An In atom (with a share of the trapped electrons; neighbours O at 2.16, 2.17 and 2.57 Å; H at 1.74 Å; nearest metal In at 2.76 Å; 1.53 Å from the defect) at an O vacancy with one H 2.4 Å away (charge -1; as H on metal; the missing O was bonded to 2 In, 1 Ga and 1 Zn; the metals nearest to the vacant site are In at 1.5 Å, In at 1.8 Å, Zn at 2.6 Å, Ga at 2.9 Å and Zn at 3.7 Å) in amorphous oxide with a metal composition of In:Ga:Zn = 5:1:3 was studied in r2SCAN meta-GGA (remark: not checked against measurements; a learned potential made the glass; it may ionize in a larger cell; metals trap two of the electrons, and in HSE06 such forms are almost never as stable as charge +1; without the cell's charged background, about 0.2 eV higher per unit of positive charge; with the core hole its sign may differ), where its initial-state indium 1s core-electron binding energy minus its mean value in the film without defects equals 0.04 eV and its ΔEB(In 1s, initial state) with respect to the same site in the defect-free cell equals -0.34 eV. An In atom (bonded to 5 O; to 6 O without the defect; 3.24 Å from the defect) at interstitial H (charge -1; as a hydroxyl; nearest metals Zn at 2.6 Å, In at 2.7 Å, In at 3.0 Å, In at 3.1 Å and In at 3.1 Å) in amorphous In-Ga-Zn oxide (In:Ga:Zn = 2:1:1) was studied in r2SCAN meta-GGA (remark: not checked against measurements; a learned potential made the glass; metals trap two of the electrons, and in HSE06 such forms are almost never as stable as charge +1; includes a lasting rearrangement of the glass; without the cell's charged background, about 0.2 eV higher per unit of positive charge; with the core hole its sign may differ), where its initial-state indium 1s core-electron binding energy minus its mean value in the film without defects equals 0.56 eV and its ΔEB(In 1s, initial state) with respect to the same site in the defect-free cell equals 0.06 eV. An In atom (bonded to 5 O; 3.90 Å from the defect) at an O vacancy with one H 2.9 Å away (charge -1; as H on metal; the missing O was bonded to 3 In and 1 Zn; the metals nearest to the vacant site are In at 1.9 Å, In at 2.1 Å, Zn at 2.2 Å, In at 2.2 Å and In at 3.6 Å) in amorphous oxide with a metal composition of In:Ga:Zn = 4:1:1 was studied in r2SCAN meta-GGA (remark: not checked against measurements; a learned potential made the glass; it may ionize in a larger cell; metals trap two of the electrons, and in HSE06 such forms are almost never as stable as charge +1; without the cell's charged background, about 0.2 eV higher per unit of positive charge; with the core hole its sign may differ), where its initial-state indium 1s core-electron binding energy minus its mean value in the film without defects equals 0.31 eV and its ΔEB(In 1s, initial state) with respect to the same site in the defect-free cell equals -0.02 eV. Within r2SCAN meta-GGA, an In atom (bonded to 6 O; to 5 O without the defect; 3.62 Å from the defect) at interstitial H (charge -1; as a hydroxyl; nearest metals Zn at 2.5 Å, In at 2.6 Å, In at 2.6 Å, Ga at 2.6 Å and In at 2.9 Å) in amorphous In-Ga-Zn oxide (In:Ga:Zn = 3:1:1) (remark: not checked against measurements; a learned potential made the glass; metals trap two of the electrons, and in HSE06 such forms are almost never as stable as charge +1; includes a lasting rearrangement of the glass; without the cell's charged background, about 0.2 eV higher per unit of positive charge; with the core hole its sign may differ) is found to have an initial-state indium 1s core-electron binding energy minus its mean value in the film without defects of 0.48 eV and a ΔEB(In 1s, initial state) with respect to the same site in the defect-free cell of 0.02 eV. An In atom (with a share of the trapped electrons; neighbours O at 2.28, 2.30, 2.30 and 2.45 Å; nearest metal Zn at 3.21 Å; 1.8 Å from the defect) at an O vacancy with one H 2.1 Å away (charge -1; as H on metal; the missing O was bonded to 3 In; the metals nearest to the vacant site are In at 1.8 Å, In at 2.1 Å, In at 2.5 Å, In at 3.7 Å and In at 3.7 Å) in amorphous oxide with a metal composition of In:Ga:Zn = 3:1:2 was studied in r2SCAN meta-GGA (remark: not checked against measurements; a learned potential made the glass; the structure isn't a minimum in HSE06; it may ionize in a larger cell; metals trap two of the electrons, and in HSE06 such forms are almost never as stable as charge +1; without the cell's charged background, about 0.2 eV higher per unit of positive charge; with the core hole its sign may differ), where its initial-state indium 1s core-electron binding energy minus its mean value in the film without defects equals 0.09 eV and its ΔEB(In 1s, initial state) with respect to the same site in the defect-free cell equals 0.36 eV. An In atom (with a share of the trapped electrons; neighbours O at 2.08, 2.09 and 2.15 Å; nearest metal In at 2.66 Å; 3.97 Å from the defect) at interstitial H (charge -1; as a hydroxyl; nearest metals Zn at 2.4 Å, Zn at 2.5 Å, In at 2.9 Å, Zn at 3.0 Å and In at 3.1 Å) in In-Zn-O in the amorphous phase (In:Zn at. ratio 1:2) was studied in r2SCAN meta-GGA (remark: not checked against measurements; a learned potential made the glass; it may ionize in a larger cell; metals trap two of the electrons, and in HSE06 such forms are almost never as stable as charge +1; includes a lasting rearrangement of the glass; without the cell's charged background, about 0.2 eV higher per unit of positive charge; with the core hole its sign may differ), where its initial-state indium 1s core-electron binding energy minus its mean value in the film without defects equals 0.37 eV and its ΔEB(In 1s, initial state) with respect to the same site in the defect-free cell equals 0.63 eV. An In atom (bonded to 5 O; 2.52 Å from the defect) at an O vacancy holding two H (charge +2; as one H on metal and a hydroxyl; the missing O was bonded to 2 In and 1 Zn; nearest metals Zn at 1.8 Å, In at 2.2 Å, In at 2.5 Å, In at 3.4 Å and In at 3.4 Å) in In-Zn-O in the amorphous phase (In:Zn at. ratio 5:1) was studied in r2SCAN meta-GGA (remark: not checked against measurements; a learned potential made the glass; without the cell's charged background, about 0.2 eV higher per unit of positive charge; with the core hole its sign may differ), where its initial-state indium 1s core-electron binding energy minus its mean value in the film without defects equals 0.33 eV and its ΔEB(In 1s, initial state) with respect to the same site in the defect-free cell equals 0.02 eV. Within r2SCAN meta-GGA, an In atom (bonded to 6 O; 3.85 Å from the defect) at an O vacancy with one H 2.6 Å away (charge -1; as H on metal; the missing O was bonded to 3 In and 1 Ga; the metals nearest to the vacant site are In at 1.7 Å, Ga at 2.2 Å, In at 2.2 Å, Ga at 2.5 Å and Ga at 3.5 Å) in In-Ga-O in the amorphous phase (In:Ga at. ratio 2:1) (remark: not checked against measurements; a learned potential made the glass; metals trap two of the electrons, and in HSE06 such forms are almost never as stable as charge +1; without the cell's charged background, about 0.2 eV higher per unit of positive charge; with the core hole its sign may differ) is found to have an initial-state indium 1s core-electron binding energy minus its mean value in the film without defects of -0.13 eV and a ΔEB(In 1s, initial state) with respect to the same site in the defect-free cell of -0.10 eV. An In atom (with a share of the trapped electrons; neighbours O at 2.10, 2.15 and 2.28 Å; H at 1.95 Å; nearest metal In at 2.89 Å; 1.83 Å from the defect) at an O vacancy with one H 3.3 Å away (charge -1; as H on metal; the missing O was bonded to 3 In and 1 Zn; the metals nearest to the vacant site are In at 1.8 Å, In at 1.9 Å, In at 2.0 Å, In at 3.4 Å and In at 3.5 Å) in amorphous In-Zn oxide (In:Zn = 2:1) was studied in r2SCAN meta-GGA (remark: not checked against measurements; a learned potential made the glass; metals trap two of the electrons, and in HSE06 such forms are almost never as stable as charge +1; without the cell's charged background, about 0.2 eV higher per unit of positive charge; with the core hole its sign may differ), where its initial-state indium 1s core-electron binding energy minus its mean value in the film without defects equals 0.67 eV and its ΔEB(In 1s, initial state) with respect to the same site in the defect-free cell equals 0.69 eV. An In atom (bonded to 6 O; to 7 O without the defect; 2.39 Å from the defect) at an O vacancy holding one H (charge +1; as H on metal; the missing O was bonded to 4 In; nearest metals In at 2.0 Å, In at 2.4 Å, In at 2.5 Å, In at 2.6 Å and In at 3.4 Å) in In2O3 in the amorphous state was studied in r2SCAN meta-GGA (remark: not checked against measurements; a learned potential made the glass; without the cell's charged background, about 0.2 eV higher per unit of positive charge; with the core hole its sign may differ), where its initial-state indium 1s core-electron binding energy minus its mean value in the film without defects equals -0.06 eV and its ΔEB(In 1s, initial state) with respect to the same site in the defect-free cell equals 0.20 eV. An In atom (bonded to 6 O; to 5 O without the defect; 3.18 Å from the defect) at interstitial H (charge -1; as a hydroxyl; nearest metals In at 2.6 Å, In at 2.7 Å, In at 3.2 Å, In at 3.2 Å and In at 3.4 Å) in In-Zn-O in the amorphous phase (In:Zn at. ratio 1:1) was studied in r2SCAN meta-GGA (remark: not checked against measurements; a learned potential made the glass; it may ionize in a larger cell; metals trap two of the electrons, and in HSE06 such forms are almost never as stable as charge +1; without the cell's charged background, about 0.2 eV higher per unit of positive charge; with the core hole its sign may differ), where its initial-state indium 1s core-electron binding energy minus its mean value in the film without defects equals 0.39 eV and its ΔEB(In 1s, initial state) with respect to the same site in the defect-free cell equals 0.04 eV. Within r2SCAN meta-GGA, an In atom (bonded to 6 O; 2.48 Å from the defect) at interstitial H (charge +1; as a hydroxyl; nearest metals In at 2.5 Å, Zn at 2.5 Å, Zn at 2.5 Å, Ga at 2.8 Å and Zn at 3.1 Å) in InGaZnO4 in the amorphous state (remark: not checked against measurements; a learned potential made the glass; without the cell's charged background, about 0.2 eV higher per unit of positive charge; with the core hole its sign may differ) is found to have an initial-state indium 1s core-electron binding energy minus its mean value in the film without defects of -0.02 eV and a ΔEB(In 1s, initial state) with respect to the same site in the defect-free cell of 0.34 eV.